Simulation summary

[HSE06-D3(BJ)//r²SCAN+rVV10] H-covered Si₀.₅Ge₀.₅(100) surface (2×1, 1 H on each dimer atom), etch step (*Ge)(*Si)Ge(OH)2 + H2O(g) + H2O(g) → (*Ge)Ge(OH)3 + *SiH + H2O(g) (H2O breaking the Ge-Si back bond, with a second H2O as the proton's relay; once the site has reacted with 1 H2O), at the Ge that starts bonded to O at 1.79, O at 1.80, Si at 2.40 and Ge at 2.44 Å, whose 2.40 Å bond breaks, 1.22 nm² cell (remark: its k-points omit Γ, so the gap may be too wide; one random arrangement of the alloy): calculated HOMO–LUMO gap of the thin slab before the step, including surface states = 2.09 eV, E_HOMO (slab, before reaction, vs. vacuum) = -5.30 eV, position of the slab's lowest empty level prior to reaction, with the vacuum level set to zero = -3.21 eV, calculated thin-slab bandgap (transition state, surface states included) = 1.91 eV, calculated band gap E_g of the thin slab after reaction (surface states included, any gas-phase product removed) = 2.22 eV, highest occupied eigenvalue of the reacted slab, referenced to the vacuum level, with no gas-phase products present = -5.48 eV
[rev-vdW-DF2] CHOH on the (0001) surface of ruthenium precovered with 2.9 PF₃ species per nm², 1.02 nm² cell (remark: an adsorbed state may be short-lived): d(C_ads–Ru_surf), shortest = 2.07 Å, d(O_ads–Ru_surf), shortest = 2.21 Å, d_C–H of the adsorbed species = 1.10 Å, d_C–O of the adsorbed species = 1.45 Å, d_O–H of the adsorbed species = 0.98 Å
[rev-vdW-DF2//r²SCAN+rVV10] MgO (100) surface, no adsorbates, reaction Mg* + 2 HCl(g) + 2 CH3CN(g) → Mg vacancy holding 2 H + MgCl2(CH3CN)2(g) at a top Mg atom (originally bonded to 5 O), 1.41 nm² cell (remark: not checked against measurements): ΔE_rxn per atom removed (overall reaction) = -0.75 eV
[r²SCAN-D4/SMD//B3LYP-D4 with no outer waters] the aqueous conversion of [Hf(C5HF6O2)(OH)3(H2O)] (distorted octahedral, singlet, ligand bound by 2 carbonyl O) to [Hf(C5HF6O2)(OH)3(H2O)2] (capped octahedral, singlet, ligand bound by 2 carbonyl O), balanced by liquid water; ligand, in any protonation state: hexafluoroacetylacetonate (remark: not checked against measurements): standard-state Gibbs free energy change (25 °C) = 13.3 kJ/mol